| Formula | Symmetry | Method | Result |
|---|---|---|---|
| Ti₃Zn | I4/mmm | r²SCAN | resistivity × MFP, worst axis 23.1 ×10⁻¹⁶ Ω m² |
| Hf5Zr2N2 | C2/m | r²SCAN | resistivity × MFP, worst axis 23.7 ×10⁻¹⁶ Ω m² |
| La₄SiTe₂S | P2/m | r2SCAN+rVV10 | resistivity × MFP, worst axis 40.3 ×10⁻¹⁶ Ω m² |
| Pd₆Au₅Sn | Immm | r²SCAN | resistivity × MFP, worst axis 16.0 ×10⁻¹⁶ Ω m² |
| Ba₂Zn₅In₃ | P4̄m2 | r²SCAN | resistivity × MFP, worst axis 29.4 ×10⁻¹⁶ Ω m²; spin polarisation of the current 12 % |
| Ca13Pd2 | P-1 | r²SCAN | resistivity × MFP, worst axis 26.4 ×10⁻¹⁶ Ω m² |
| Ba₃Pd₂Al₉ | Immm | r²SCAN | resistivity × MFP, worst axis 27.7 ×10⁻¹⁶ Ω m² |
| Zr₄CuGa₃ | Pmm2 | r²SCAN | resistivity × MFP, worst axis 24.1 ×10⁻¹⁶ Ω m² |
| LaZrSe₃ | Cmcm | r2SCAN+rVV10 | resistivity × MFP, worst axis 172 ×10⁻¹⁶ Ω m² |
| Ba₅Ag₂N | Fmmm | r2SCAN+rVV10 | resistivity × MFP, worst axis 54.6 ×10⁻¹⁶ Ω m²; spin polarisation of the current -5 % |
| V₆Ru₅Rh | C2/m | r²SCAN | resistivity × MFP, worst axis 43.6 ×10⁻¹⁶ Ω m² |
| Ni9SnSi2 | P4/mmm | r²SCAN | resistivity × MFP, worst axis 43.5 ×10⁻¹⁶ Ω m²; spin polarisation of the current 14 % |